formula & space group & case & theory & result & experiment \\
\hline
cubic beryllium zinc selenide BeZn₃Se₄ & P4̄3m & Cu_{Zn} defect, 1/12 substitution & r2SCAN & lattice constant a 5.526 Å; average distance from the dopant site to its 4 nearest neighbors 2.398 Å; lattice volume change on a per-atom basis -0.743 % & - \\
Au4Cu5 & I4/mmm & Pt substituting for Cu (next to 6 Au and 6 Cu), 1 in 15 & PBEsol & lattice constant a 8.094 Å; c 3.860 Å; average distance from the dopant site to its 12 nearest neighbors 2.718 Å; lattice volume change on a per-atom basis 0.975 % & - \\
rhombohedral Co₂Ni₂Cu₃ intermetallic & R3̄m & Pt_{Ni} defect, 12.5% Pt-doped & PBEsol & lattice constant a 2.487 Å; c 43.03 Å; average distance from the dopant site to its 12 nearest neighbors 2.506 Å; lattice volume change on a per-atom basis 1.961 % & - \\
hexagonal magnesium scandium boride MgSc₂B₆ & P6/mmm & - & r2SCAN & lattice constant a 5.405 Å; c 3.518 Å; density 3.341 g/cm³; mean NN distance 2.029 Å; shortest interatomic contact 1.784 Å & - \\
A15 Ti₃Pt & - & - & r2SCAN & lattice constant a 5.023 Å & a = 5.024 Å (A15) \\
tetragonal Ba₄AgZn intermetallic & P4/mmm & Mg_{Zn} defect, 1/4 substitution & r2SCAN & lattice constant a 4.180 Å; c 15.26 Å; average distance from the dopant site to its 8 nearest neighbors 3.614 Å; lattice volume change on a per-atom basis 1.770 % & - \\
tetragonal magnesium cadmium mercury telluride Mg₂CdHgTe₄ & I4̄ & Bi_{Te} defect, 1/16 substitution & PBEsol & lattice constant a 6.456 Å; c 13.07 Å; average distance from the dopant site to its 4 nearest neighbors 2.859 Å; lattice volume change on a per-atom basis 0.485 % & - \\
hexagonal niobium telluride Nb₃Te₄ & P6₃/m & Au_{Nb} defect, 8.33% Au-doped & r2SCAN & lattice constant a 10.89 Å; c 3.749 Å; average distance from the dopant site to its 8 nearest neighbors 3.017 Å; lattice volume change on a per-atom basis 2.189 % & - \\
Hf5SnSb2 & I4/mcm & - & r2SCAN & lattice constant a 11.02 Å; c 5.667 Å; density 12.11 g/cm³; mean NN distance 2.897 Å; shortest interatomic contact 2.833 Å & - \\
orthorhombic AgC₄N₃ & Ima2 & Hg_{Ag} defect, 1/4 substitution & r2SCAN+D3(BJ) & lattice constant a 7.827 Å; c 6.365 Å; average distance from the dopant site to its 3 nearest neighbors 2.559 Å; lattice volume change on a per-atom basis 3.673 % & - \\
tetragonal barium gold gallium silicide BaAu₂GaSi & P4/nmm & - & r2SCAN & lattice constant a 4.574 Å; c 10.47 Å; density 9.534 g/cm³; mean NN distance 2.774 Å; shortest interatomic contact 2.556 Å & - \\
tetragonal Zr₃NbCu₂ intermetallic & P4/mmm & - & r2SCAN & lattice constant a 3.284 Å; c 10.23 Å; density 7.429 g/cm³; mean NN distance 2.861 Å; shortest interatomic contact 2.841 Å & - \\